Simulation summary

dangling-bond C adatom (over second-layer C, Si3 backbonds) near SiO2/4H-SiC on the polar faces, 0.5 Å into the amorphous SiO2 from interface 1, the Si face, (0001), of 4H-SiC against SiO2, total charge 0, reaction: C• + HF → C-F + H; HISS (remark: one path at one site in one model; a route with other bond changes is lower; the released atom ends up bonded, not free; an end point may not be fully relaxed; more than one step, with one saddle converged; not checked against measurements); energy of the transition state relative to the neutral dangling bond alone and HF in the gas: 1.58 eV
As_2O≡Ga• defect near the interface of Al2O3 on cation-ended In0.5Ga0.5As(001), 0.5 Å into the In0.5Ga0.5As from interface 1, the upper cation-terminated (001) face of In0.5Ga0.5As against Al2O3, total charge 0, reaction: Ga• + HF → Ga-F + H; HISS (remark: one path at one site in one model; the released atom ends up bonded, not free; an end point may not be fully relaxed; more than one step, with one saddle converged; not checked against measurements); energy of the transition state relative to the neutral dangling bond alone and HF in the gas: 0.43 eV